First-principles data

Crystal; Symmetry; System; Functional; Density of states within about 0.4 eV of the Fermi energy [states/eV per atom]
Ir6Zn5Ge; Cmmm; neutral missing zinc atom (site 2 of 3), supercell of 36 atoms; DFT-HSE06; 0.329
V5RhSi2; P-4m2; -; optB86b-vdW; 0.694